a-SiO2 with a surface OH coverage of 4.1 per nm², reaction O-[C3H9Si]* + MoOCl4 → O-MoCl4(O[C3H9Si])* at a full inhibitor layer of (dimethylamino)trimethylsilane (bound by SiMe3(NMe2) + H* → SiC3H9* + C2H7N; 2.8 per nm²), 1.45 nm² periodic slab model by optB88-vdW//r2SCAN+rVV10 (remark: not checked against measurements; one patch of a glass that a learned potential made; the slab has a lower form) → transition-state energy (relative to the separated reactants) 1.29 eV, activation barrier (from the adsorbed state) 1.96 eV, reaction energy (from the separated reactants to the adsorbed products) -0.13 eV
clean Ru(0001), reaction [C2H3O2]* + Ru(PhEt)(Et-chd) → [C2H3O2]Ru(PhEt)* + Et-chd (Ru(PhEt)(Et-chd) = (1-ethyl-1,4-cyclohexadiene)(ethylbenzene)ruthenium) at a full inhibitor layer of acetic acid (bound by AcOH → C2H3O2* + ½ H2; 7.6 per nm²), 1.57 nm² periodic slab model by optB88-vdW//r2SCAN+rVV10 (remark: not checked against measurements; a higher saddle may lie on the way; from a constrained structure, not a true saddle) → transition-state energy (relative to the separated reactants) 2.61 eV, activation barrier (from the adsorbed state) 3.29 eV
(0001) surface of β-Si3N4 with 6.0 OH and 6.0 NH groups per square nanometre, reaction Ru(tmm)(CO)3 → Ru(tmm)(CO)2* + CO (Ru(tmm)(CO)3 = tricarbonyl(trimethylenemethane)ruthenium) at a full inhibitor layer of (dimethylamino)trimethylsilane (bound by SiMe3(NMe2) + H* → SiC3H9* + C2H7N; 2.0 per nm²), less one molecule per cell,, 1.50 nm² periodic slab model by HSE06-D3(BJ)//r2SCAN+rVV10 (remark: not checked against measurements; an unconfirmed saddle; the slab has a lower form) → transition-state energy (relative to the separated reactants) 0.98 eV, activation barrier (from the adsorbed state) 1.71 eV, shift of the transition-state energy by the inhibitor (inhibited less uninhibited surface, each at its best site) -0.16 eV
a-Al2O3 with a surface OH coverage of 7.2 per nm², reaction Ru(tmm)(CO)3 → Ru(tmm)(CO)2* + CO (Ru(tmm)(CO)3 = tricarbonyl(trimethylenemethane)ruthenium) at a full inhibitor layer of acetylacetone (enol) (bound by Hacac + OH* → C5H7O2* + H2O; 3.6 per nm²), less one molecule per cell,, 1.11 nm² periodic slab model by ωB97M-V//r2SCAN+rVV10 (remark: not checked against measurements; an unconfirmed saddle; one patch of a glass that a learned potential made; the slab has a lower form) → transition-state energy (relative to the separated reactants) 1.38 eV, activation barrier (from the adsorbed state) 1.90 eV, shift of the transition-state energy by the inhibitor (inhibited less uninhibited surface, each at its best site) 0.67 eV
clean W(110), reaction [C2H3O2]* + HfCp(OMe)3 → OMe* + [C2H3O2]Hf(C5H5)(OMe)2* (HfCp(OMe)3 = (cyclopentadienyl)trimethoxohafnium) at a full inhibitor layer of acetic acid (bound by AcOH → C2H3O2* + ½ H2; 7.4 per nm²), less one molecule per cell,, 1.48 nm² periodic slab model by optB88-vdW//r2SCAN+rVV10 (remark: not checked against measurements; from a constrained structure, not a true saddle) → transition-state energy (relative to the separated reactants) 4.40 eV, activation barrier (from the adsorbed state) 4.88 eV